PBE run on MgZnO2 (magnesium zinc oxide) (P4/mmm), (110) face, 4.3 Å slab finished: E_vac − E_VBM = 4.66 eV
PBE run on H1 Si3, freestanding sheet finished: E_vac − E_VBM = 4.84 eV
PBEsol run on CdZn4S5 (R3m), (11-20) surface, 3.8 Å film finished: E_vac − E_VBM = 6.08 eV
HSE06@PBE run on GaAlP2 (P3m1), (11-20) surface, 9.6 Å film finished: E_vac − E_VBM = 6.07 eV
PBEsol run on CsTlI2 (cesium thallium iodide) (P-3m1), (10-10) face, 18.0 Å slab finished: E_vac − E_VBM = 5.57 eV
LDA run on (0001)-oriented hexagonal GeO2 surface, 5.6 Å slab finished: E_vac − E_VBM = 8.26 eV
LDA run on (11-20)-oriented S1 Se1 Zn2 surface (P3m1), 7.8 Å slab finished: E_vac − E_VBM = 6.21 eV
PBEsol run on gamma-TeO2 (P212121), (010) surface, 7.7 Å film finished: E_vac − E_VBM = 5.93 eV
PBE run on Cu2AlGaO4 (copper aluminum gallium oxide) (P-3m1), (11-20) face, 5.9 Å slab finished: E_vac − E_VBM = 4.86 eV
PBE run on Mg4SeTe3 (P3m1), (11-20) surface, 4.5 Å film finished: E_vac − E_VBM = 6.01 eV
HSE06@PBE run on beta-GaSe, freestanding sheet, 3-layer slab finished: E_vac − E_VBM = 5.71 eV [expt.: GaSe (phase not stated): ionisation energy = 5.4 eV]
SCAN run on Ga6 S1 Se2 Te3, freestanding sheet (remark: doubtful) finished: E_vac − E_VBM = 5.09 eV
LDA run on O3 Pd1 Se1 (P2_1/m), freestanding sheet, thickness 1 layer finished: E_vac − E_VBM = 5.47 eV
PBE run on PbBr2 (lead bromide) (R-3m), freestanding sheet, thickness 1 layer finished: E_vac − E_VBM = 7.19 eV
PBEsol+D3(BJ) run on CdHgTe2 (cadmium mercury telluride) (P3m1), (11-20) face, 6.9 Å slab finished: E_vac − E_VBM = 5.25 eV
SCAN run on Bi1 Sb1 Se1 Te2, freestanding sheet finished: E_vac − E_VBM = 5.33 eV
PBE run on O5 S3 W4, neutral vacant S site (Va_S) (site 1 of 2) in a sheet, supercell size: 36 atoms (remark: doubtful) finished: E_vac − E_VBM = 5.21 eV
PBE+D3(BJ) run on (110)-oriented B2 CsCl surface, 5.7 Å slab finished: E_vac − E_VBM = 5.45 eV [expt.: CsCl (Pm-3m): ionisation energy = 7.71 eV (photoelectric threshold)]
PBE run on Mg2Pt3O8 (R-3m), (0001) surface, 4.8 Å film finished: E_vac − E_VBM = 4.50 eV
LDA run on SnTe (R-3m), sheet, 1 layer finished: E_vac − E_VBM = 4.56 eV
LDA run on W4S5Se3 (Cm), sheet, 1 layer (remark: doubtful) finished: E_vac − E_VBM = 5.55 eV
PBEsol run on CaMgSi, (010) film, about 9 Å thick finished: E_vac − E_VBM = 3.35 eV
PBEsol run on AgBiS (silver bismuth sulfide) (Pnma), (010) face, 6.6 Å slab finished: E_vac − E_VBM = 4.87 eV
HSE06@PBE run on 2H-MoTe2, freestanding sheet, thickness 1 layer finished: E_vac − E_VBM = 4.97 eV [expt.: MoTe2 (P63/mmc): ionisation energy = 4.9 eV ((0001) face, photoemission)]
LAK run on (001)-oriented orthorhombic Ag2SO4 surface (Fddd), 12.3 Å slab finished: E_vac − E_VBM = 6.59 eV
r2SCAN run on (0001)-oriented Na3As-type Na3P surface, 13.2 Å slab finished: E_vac − E_VBM = 2.68 eV
r2SCAN run on Al1 B1 N2, freestanding sheet finished: E_vac − E_VBM = 5.53 eV
PBEsol run on KAlMo2O8 (potassium aluminum molybdenum oxide) (P-3m1), (10-10) face, 9.7 Å slab finished: E_vac − E_VBM = 6.36 eV
HSE06 run on Cd2SnO4 (cadmium tin oxide), film with its surfaces parallel to the (010) planes, ca. 10 Å thick, outermost cadmium exchanged for zinc finished: E_vac − E_VBM = 7.84 eV
HSE06 run on alpha-cristobalite SiO2 (P43212), (001) surface, 5.3 Å film finished: E_vac − E_VBM = 9.15 eV [expt.: SiO2 (amorphous): ionisation energy = 9.4 eV]
LDA run on (110)-oriented Cd3 S2 Se1 surface (Cmc2_1), 18.8 Å slab finished: E_vac − E_VBM = 5.99 eV
PBEsol run on GaAl4Sb5 (gallium aluminum antimonide) (Imm2), (010) face, 10.9 Å slab finished: E_vac − E_VBM = 4.79 eV